{"formula": "m-ZrO2", "case": "missing O atom (v_O), charge +1, spin 1/2, on the O site with 3 Zr at a mean 2.09 Å, about C1 symmetry, nucleus: Zr with 6 O at 2.04 to 2.26 Å, with the most spin", "xc": "HSE06", "remark": "hardly checked against measurements for such a metal; the orbital term is left out, and may be large; the isotropic part lacks core polarization", "⁹¹Zr dipolar hyperfine term T (A∥ = a_iso + 2T) [MHz]": -13.3}
{"formula": "ordered Hf0.5Zr0.5O2", "sg": "Pc, No. 7", "case": "Ga substituting for Hf (Ga_Hf), polar orthorhombic phase, Hf and Zr in alternate (001) planes, charge -2, spin 1/2, about C1 symmetry, nucleus: Zr with 7 O at 2.01 to 2.29 Å, 3.46 Å from the atom with the most spin", "xc": "PBEsol on HSE06 geometries", "remark": "this charge is never the stable one; the isotropic part lacks core polarization", "⁹¹Zr dipolar hyperfine term T (A∥ = a_iso + 2T) [MHz]": -0.79}